| Crystal | Symmetry | System | Theory | Result |
|---|---|---|---|---|
| tetragonal CaNiSb2 | P4/nmm | neutral antimony-on-nickel antisite defect, 32-atom supercell | r²SCAN | density of states within about 0.4 eV of the Fermi energy 0.479 states/eV per atom |
| tetragonal Hf2TiSi2 | P4/mbm | neutral titanium-on-hafnium antisite defect, 30-atom supercell | vdW-DF2 | density of states within about 0.4 eV of the Fermi energy 0.811 states/eV per atom |
| tetragonal LaPd6Bi | P4/mmm | neutral palladium self-interstitial, 32-atom supercell | GGA-PBEsol | density of states within about 0.4 eV of the Fermi energy 0.393 states/eV per atom |
| orthorhombic CdSn2S3 | Imm2 | neutral cadmium monovacancy, 30-atom supercell | rVV10 | density of states within about 0.4 eV of the Fermi energy 0.266 states/eV per atom |
| orthorhombic TaNbMo2S8 | Pmm2 | niobium-site iron, substitution level 1/4 | rVV10 | density of states within about 0.4 eV of the Fermi energy 0.271 states/eV per atom |
| trigonal NiCu5Al4 | P3m1 | aluminum-site silicon (site 1 of 4), doped with 25% silicon | mTASK | density of states within about 0.4 eV of the Fermi energy 0.382 states/eV per atom; spin polarization near the Fermi level -33.42 % |
| trigonal MgY2S3 | P-3m1 | neutral yttrium self-interstitial, 24-atom supercell | r²SCAN | density of states within about 0.4 eV of the Fermi energy 0.358 states/eV per atom |
| Zr8RhPd3 | P4/mmm | Pt substituting for Pd (site 2 of 2), 1 in 12 | GGA-PBEsol | density of states within about 0.4 eV of the Fermi energy 0.750 states/eV per atom |